{"formula": "Cr22VReO72", "sg": "Cm", "xc": "r2SCAN+rVV10", "E_f [eV per atom]": -1.67}
{"formula": "intermetallic Pd₅Pt₄Bi", "sg": "I4/mmm, No. 139", "xc": "DFT (r2SCAN)", "E_f [eV per atom]": -0.10}
{"formula": "Nb₄N₅ (niobium nitride)", "sg": "I-4m2, No. 119", "xc": "DFT (r2SCAN)", "E_f [eV per atom]": -1.21}
{"formula": "Mg3Sc2Al8Te8S10", "sg": "R-3m", "xc": "DFT (r2SCAN)", "E_f [eV per atom]": -1.17}
{"formula": "Hf3AsN3", "sg": "P42/mnm", "xc": "DFT (r2SCAN)", "E_f [eV per atom]": -1.60}
{"formula": "intermetallic La₁₂RuIr₆", "sg": "R-3, No. 148", "xc": "DFT (r2SCAN)", "E_f [eV per atom]": -0.66}
{"formula": "Gd₃BiO₆ (gadolinium bismuth oxide)", "sg": "C2/m, No. 12", "xc": "DFT (r2SCAN)", "E_f [eV per atom]": -3.07}
{"formula": "Mg₃Si₂B₁₄", "sg": "Pm, No. 6", "xc": "r2SCAN+rVV10", "E_f [eV per atom]": -0.01}
{"formula": "In₄Se₅ (indium selenide)", "sg": "Cmcm, No. 63", "xc": "r2SCAN+rVV10", "E_f [eV per atom]": -0.61}
{"formula": "Mg₂₄HgZn₇O₃₂ (magnesium mercury zinc oxide)", "sg": "P-42m, No. 111", "xc": "DFT (r2SCAN)", "E_f [eV per atom]": -2.55}
{"formula": "Ti₆NbV₇S₂₆ (titanium niobium vanadium sulfide)", "sg": "P-3, No. 147", "xc": "DFT (r2SCAN)", "E_f [eV per atom]": -1.28}
{"formula": "tetragonal LaVO₄", "sg": "I4₁/amd, No. 141", "xc": "hybrid DFT (HSE06)", "E_f [eV per atom]": -3.16}
{"formula": "Y2BiSb", "sg": "R-3m", "xc": "DFT (r2SCAN)", "E_f [eV per atom]": -1.26}
{"formula": "NbGe₂ (niobium germanide)", "sg": "Fddd, No. 70", "xc": "DFT (r2SCAN)", "E_f [eV per atom]": -0.29, "measured": "NbGe2 (hexagonal, P6222): formation enthalpy = -87.1 kJ/mol (298 K, derived from disproportionation temperature and thermodynamic data)"}
{"formula": "YSbO₃", "sg": "R-3, No. 148", "xc": "r2SCAN+U", "E_f [eV per atom]": -2.66}
{"formula": "intermetallic Ni₂₀Pt₉", "sg": "P-3, No. 147", "xc": "DFT (r2SCAN)", "E_f [eV per atom]": 0.03}
{"formula": "Zn₄PSeSCl", "sg": "Pc, No. 7", "xc": "hybrid DFT (HSE06)", "E_f [eV per atom]": -0.78}
{"formula": "Co8Ge", "sg": "Pmmn", "xc": "DFT (r2SCAN)", "E_f [eV per atom]": 0.03}
{"formula": "intermetallic Ba₂Pt₂Al", "sg": "Immm, No. 71", "xc": "DFT (r2SCAN)", "E_f [eV per atom]": -0.83}
{"formula": "Nb₈C₄Cl₇", "sg": "P3m1, No. 156", "xc": "r2SCAN+rVV10", "E_f [eV per atom]": -1.14}
{"formula": "intermetallic Ce₂Ir₃Al₉", "sg": "Cmcm, No. 63", "xc": "DFT (r2SCAN)", "E_f [eV per atom]": -0.90}
{"formula": "CuInSi₂P₄", "sg": "I-42m, No. 121", "xc": "HSE06+D3", "E_f [eV per atom]": -0.21}
{"formula": "Tb4TaAl12", "sg": "Im-3m", "xc": "DFT (r2SCAN)", "E_f [eV per atom]": -0.40}
{"formula": "Sc4TeS5", "sg": "C2", "xc": "r2SCANh", "E_f [eV per atom]": -2.04}